We ran GGA-PBE on Nd$_2$Sb [I4/mmm, #139] (remark: 4f moments left out) and found that its net magnetic moment μ is 0.00 μB per atom.
We ran r²SCAN on VMgO$_3$ [Cmcm, #63] and found that its ρ$_{calc}$ is 2.95 g/cm³, its formation energy with respect to competing phases is -1 meV/atom and its E$_{coh}$ per atom is 5.80 eV per atom.